According to HSE06 hybrid DFT, intermetallic Cu₂CoAl₄ (P4/mmm, no. 123) has a volume of 13.7 Å^3/atom. At the DFT-LDA level, intermetallic RhPtAgAl (F4̄3m, no. 216) shows a volume of 14.5 Å^3/atom. At the rVV10 level, AgSbS₁₆F₆ (C2/c, no. 15) (under an applied pressure of 1.5 GPa) (remark: without LO-TO splitting) shows an ω_max(Γ) of 592 1/cm. According to vdW-DF-cx, Na₆AsPS₈ (Pm, no. 6) (-1% [001] uniaxial strain) has a calculated band gap of 2.30 eV. According to r2SCAN meta-GGA, intermetallic Cr₂Al (I4/mcm, no. 140) has a density of states within about 0.2 eV of the Fermi energy of 0.937 states/eV per atom. According to PET-OMAD-S (machine-learned potential), Ge4SnSTe4 (R-3m) (at 2 GPa) has a volume of 24.3 Å^3/atom. According to Stillinger-Weber (force field), Zn₃HgSSe₃ (Pm, no. 6) has a bulk modulus B of 71 GPa. At the HSE06 hybrid DFT level, gold cadmium telluride (Au₂CdTe₂) (P2₁/m, no. 11) shows a calculated band gap of 0.00 eV. At the HSE06 hybrid DFT level, AuAgPd2In2 (P3m1) (+3% biaxial strain in the (0001) plane) shows a calculated band gap of 0.00 eV. At the rev-vdW-DF2 level, intermetallic ZrAgZn (P6̄2m, no. 189) shows a density of states within about 0.2 eV of the Fermi energy of 0.809 states/eV per atom. At the MACE-MPA-0 (machine-learned potential) level, strontium barium oxide (Sr₄BaO₅) (I4/m, no. 87) shows a c44 of 48.25 GPa, a νH of 0.242, a polycrystalline longitudinal elastic wave velocity vl of 5.398 km/s, a polycrystalline transverse sound velocity of 3.150 km/s and an elastic Debye temperature θD of 393.9 K. According to DFT (PBEsol), weberite-type La₃NbO₇ (Pnma, no. 62) has a lowest ω_opt(Γ) (< 0 if imaginary) of 29.98 1/cm, a mean high-frequency relative permittivity of 5.037 and an orientationally averaged refractive index in the long-wavelength limit of 2.244.